Computed values

r2SCAN meta-GGA run on TiP-type ZrAs, (10-11)-oriented surface, As termination above Zr and As finished: electron work function = 4.07 eV
r2SCAN meta-GGA run on Zr5ZnSb3 (P63/mcm), (10-11) surface, ending in half a plane of Zn over Zr finished: electron work function = 3.65 eV